compound & symmetry & system & method & remark & result \\
\hline
polar orthorhombic (Pca21) HfO2 with Be on 6.25% of the cation sites and compensating vacancies on 3.12% of the O sites & - & stress-free, one quasi-random Hf30Be2O62 cell & r2SCAN+rVV10 & - & mean Bader charge of Be 1.76 e; mean Bader charge of Hf 2.73 e; mean Bader charge of O -1.38 e \\
amorphous Al2O3 with a surface OH concentration of 7.2 × 10¹⁴ cm⁻² & - & etch step *Al + *OH + HF(g) + NH3(g) → *Al-F + H2O(g) + NH3(g) (HF turning OH into H2O, with NH3 as the proton's relay), 1.11 nm² cell & rev-vdW-DF2//r2SCAN+rVV10 & not checked against measurements; one patch of a glass that a learned potential made; the surface is metastable, as it has a lower form & co-adsorption energy of both molecules before reaction (negative if bound) -1.60 eV; reaction energy (from the separated reactants to the separated products) -0.63 eV; reaction energy (from the separated reactants to the adsorbed products, before desorption) -1.67 eV; desorption energy of both gaseous products 1.04 eV \\
formation of 2 OH* from H2O* and O* on the Mo(321) facet & - & - & harmonic transition-state theory on r2SCAN+rVV10//rev-vdW-DF2 & the same calculation in rev-vdW-DF2 missed its lab check on barriers; no saddle, as the path falls straight to the products & log10 of the forward rate constant in s⁻¹ (200 °C, per site at unit coverages) 12.7; log10 of the forward rate constant in s⁻¹ (300 °C, per site at unit coverages) 12.5; log10 of the forward rate constant in s⁻¹ (400 °C, per site at unit coverages) 12.3; log10 of the backward rate constant in s⁻¹ (300 °C, per site at unit coverages) 3.7 \\
monoclinic HfO2 & - & Ta_{Hf}, charge 0, spin 1/2, about C1 symmetry, nucleus: O with 1 Ta at 2.15 Å and 3 Hf at 2.15 to 2.24 Å, 2.15 Å from the atom with the most spin & HSE06 & the sign means little, as η is near 1 & quadrupole coupling eQVzz/h of ¹⁷O 1.15 MHz; field-gradient asymmetry η 0.93 \\
gallium zinc oxide (amorphous, 1 Ga per 5 Zn) & - & O atom (bonded to 1 Ga and 2 Zn; 3.25 Å from the defect) at an O vacancy holding one H (charge -1; as H on metal; the missing O was bonded to 2 Ga and 1 Zn; nearest metals Ga at 1.7 Å, Zn at 1.8 Å, Ga at 2.5 Å, Zn at 3.1 Å and Zn at 3.3 Å) & r2SCAN & such values missed their lab check; a learned potential made the glass; metals trap two of the electrons, and in HSE06 such forms are almost never as stable as charge +1 & quadrupole coupling C_Q of ¹⁷O 3.78 MHz; field-gradient asymmetry η 0.59 \\
non-crystalline In–Ga–Zn oxide with [In]:[Ga]:[Zn] = 1:2:1 & - & Zn atom (bonded to 4 O; 3.49 Å from the defect) at an O vacancy holding two H (charge 0; as two H on metals; the missing O was bonded to 1 In, 2 Ga and 1 Zn; nearest metals Ga at 1.8 Å, Ga at 2.1 Å, In at 2.1 Å, Zn at 2.6 Å and Zn at 3.6 Å) & HSE06 on r2SCAN geometries & such values missed their lab check; a learned potential made the glass & quadrupole coupling C_Q of ⁶⁷Zn -22.7 MHz \\
single gas-phase pair of neutral Ti and V atoms & - & lowest electronic state found, head-on collision, by centre-of-mass energy & scalar-relativistic CCSD(T) & not checked against measurements & distance of closest approach (at 10 eV) 1.303 Å; distance of closest approach (at 30 eV) 1.125 Å; distance of closest approach (at 100 eV) 0.897 Å; distance of closest approach (at 300 eV) 0.692 Å; distance of closest approach (at 1000 eV) 0.495 Å; distance of closest approach (at 3000 eV) 0.3314 Å \\
single gas-phase pair of neutral O and Os atoms & - & lowest electronic state found, head-on collision, by centre-of-mass energy & scalar-relativistic r2SCAN & not checked against measurements; lacks spin-orbit coupling, which matters here & distance of closest approach (at 1 eV) 1.298 Å; distance of closest approach (at 3 eV) 1.264 Å; distance of closest approach (at 10 eV) 1.182 Å; distance of closest approach (at 30 eV) 1.052 Å; distance of closest approach (at 100 eV) 0.863 Å \\
C2H5(a) → CH3(a) + CH2(a) on the ruthenium (10-15) surface & - & - & harmonic transition-state theory on rev-vdW-DF2 & this method missed its lab check on barriers & log10 of the forward rate constant in s⁻¹ (200 °C) 3.5; log10 of the forward rate constant in s⁻¹ (300 °C) 5.3; log10 of the forward rate constant in s⁻¹ (400 °C) 6.6; log10 of the backward rate constant in s⁻¹ (300 °C, per site at unit coverages) 1.5 \\
BBB* → B2* + B* on the Si-terminated CoSi2(111) surface & - & - & harmonic transition-state theory on r2SCAN+rVV10//rev-vdW-DF2 & the same calculation in rev-vdW-DF2 missed its lab check on barriers; a pose that displaces a surface atom is lower; the saddle has no imaginary mode on a rigid slab; the surface itself rearranges; a lower path, on which other bonds change too, may exist & log10 of the forward rate constant in s⁻¹ (200 °C) 4.3; log10 of the forward rate constant in s⁻¹ (300 °C) 5.8; log10 of the forward rate constant in s⁻¹ (400 °C) 6.7 \\
4H-SiC & No. 186 & As_{Si}–V_{C} pair, on the hexagonal site of Si and the quasi-cubic site of C, net spin 0 μB at charge +3 and 1 μB at charge +2 & r2SCAN + one-dimensional multiphonon theory with HSE06 coupling & the pair isn't bound at some charges; the repulsion is overstated; such values missed their lab check badly, and real capture can be far faster & direct multiphonon capture cross-section at 300 K (hole capture at charge +2) 1.5e-19 cm² \\
gaseous CF3I & - & name: trifluoroiodomethane & ωB97X-D3(BJ) & - & zero-point energy 0.384 eV; lowest harmonic wavenumber 271 cm-1; highest harmonic wavenumber 1207 cm-1 \\